* gas-phase reaction AlH3(OH2) → AlH3 + H2O: a collision-limit estimate on ωB97M(2)//PBE0-D3(BJ) (remark: not checked against measurements) upper-bound log10 k(p→∞) at 200 °C, with k in s⁻¹ 7.7, upper-bound log10 k(p→∞) at 300 °C, with k in s⁻¹ 9.1, upper-bound log10 k(p→∞) at 400 °C, with k in s⁻¹ 10.1
* gas-phase reaction W(CO)5(py) → W(CO)4(py) + CO, py: pyridine: a collision-limit estimate on ωB97M(2)//PBE0-D3(BJ) (remark: not checked against measurements) upper-bound log10 k(p→∞) at 200 °C, with k in s⁻¹ -1.0, upper-bound log10 k(p→∞) at 300 °C, with k in s⁻¹ 2.4, upper-bound log10 k(p→∞) at 400 °C, with k in s⁻¹ 4.8